Compound & Space group & System & Method & Remark & Result \\
\hline
chalcopyrite silver aluminium selenide & I$\bar{4}$2d & Li$_{\mathrm{i}}$ & a hydrogen-like model (on r²SCAN's band mass) & a hydrogen-like estimate & E$_C$ − E$_D$ (DD-RSH-CAM) 0.03 eV; distance of the deepest charge transition level from the closer band edge, calculated with DD-RSH-CAM 0.03 eV \\
Zn2SiO4 & Pbca & In on Si's site & the study of a defect in DD-RSH-CAM (with r²SCAN's lattice and size correction) & - & E$_C$ − E$_D$ (DD-RSH-CAM) 4.05 eV; defect acceptor ionization energy E$_A$ − E$_V$ from DD-RSH-CAM 3.06 eV; distance of the deepest charge transition level from the closer band edge, calculated with DD-RSH-CAM 3.06 eV \\
Ba$_6$O$_8$Zr & Fm$\bar{3}$m & S$_{\mathrm{i}}$ & the study of a defect in DD-RSH-CAM (with r²SCAN's lattice and size correction) & - & E$_C$ − E$_D$ (DD-RSH-CAM) 2.21 eV; defect acceptor ionization energy E$_A$ − E$_V$ from DD-RSH-CAM 3.25 eV; distance of the deepest charge transition level from the closer band edge, calculated with DD-RSH-CAM 2.21 eV \\
Ag$_5$F$_8$La & I$\bar{4}$m2 & O$_{\mathrm{F}}$ & the study of a defect in DD-RSH-CAM (with r²SCAN's lattice and size correction) & - & E$_C$ − E$_D$ (DD-RSH-CAM) 2.74 eV; defect acceptor ionization energy E$_A$ − E$_V$ from DD-RSH-CAM 3.52 eV; distance of the deepest charge transition level from the closer band edge, calculated with DD-RSH-CAM 2.51 eV \\
AgGa2AsSe2 & I-4m2 & interstitial Se & the study of a defect in DD-RSH-CAM (with r²SCAN+rVV10's lattice and size correction) & - & E$_C$ − E$_D$ (DD-RSH-CAM) 1.09 eV; distance of the deepest charge transition level from the closer band edge, calculated with DD-RSH-CAM 0.06 eV \\
As$_4$In$_2$SnZn & I$\bar{4}$2m & v$_{\mathrm{In}}$ & a hydrogen-like model (on r²SCAN+rVV10's band mass) & a hydrogen-like estimate & E$_C$ − E$_D$ (DD-RSH-CAM) 0.00 eV; distance of the deepest charge transition level from the closer band edge, calculated with DD-RSH-CAM 0.00 eV \\
BaO$_6$PbTi$_2$ & Amm2 & K$_{\mathrm{Ba}}$ & the study of a defect in DD-RSH-CAM (with r²SCAN's lattice and size correction) & - & E$_C$ − E$_D$ (DD-RSH-CAM) 3.62 eV; defect acceptor ionization energy E$_A$ − E$_V$ from DD-RSH-CAM 0.34 eV; distance of the deepest charge transition level from the closer band edge, calculated with DD-RSH-CAM 0.34 eV \\
forsterite (Mg2SiO4) & Pnma & Ga on Si's site & the study of a defect in DD-RSH-CAM (with r²SCAN's lattice and size correction) & - & E$_C$ − E$_D$ (DD-RSH-CAM) 7.45 eV; defect acceptor ionization energy E$_A$ − E$_V$ from DD-RSH-CAM 3.20 eV; distance of the deepest charge transition level from the closer band edge, calculated with DD-RSH-CAM 3.20 eV \\
CdN$_2$Si & Pna2$_1$ & v$_{\mathrm{N}}$ & a hydrogen-like model (on r²SCAN+rVV10's band mass) & a hydrogen-like estimate & E$_C$ − E$_D$ (DD-RSH-CAM) 0.04 eV \\
Ag$_2$CdSSnTe$_3$ & Cm & Sn$_{\mathrm{Ag}}$ & a hydrogen-like model (on r²SCAN+rVV10's band mass) & a hydrogen-like estimate & E$_C$ − E$_D$ (DD-RSH-CAM) 0.01 eV; distance of the deepest charge transition level from the closer band edge, calculated with DD-RSH-CAM 0.01 eV \\
CdMgP$_4$Si$_2$ & I$\bar{4}$ & H$_{\mathrm{i}}$ & the study of a defect in DD-RSH-CAM (with r²SCAN's lattice and size correction) & - & E$_C$ − E$_D$ (DD-RSH-CAM) 0.54 eV; defect acceptor ionization energy E$_A$ − E$_V$ from DD-RSH-CAM 1.67 eV; distance of the deepest charge transition level from the closer band edge, calculated with DD-RSH-CAM 0.54 eV; formation energy of interstitial H⁺ with the Fermi level at the valence band maximum (DD-RSH-CAM, H$_2$ gas reference) 0.23 eV \\
cristobalite-like germanium diselenide & I$\bar{4}$2d & C$_{\mathrm{i}}$ & the study of a defect in DD-RSH-CAM (with r²SCAN+rVV10's lattice and size correction) & - & E$_C$ − E$_D$ (DD-RSH-CAM) 2.23 eV; defect acceptor ionization energy E$_A$ − E$_V$ from DD-RSH-CAM 2.27 eV; distance of the deepest charge transition level from the closer band edge, calculated with DD-RSH-CAM 0.77 eV \\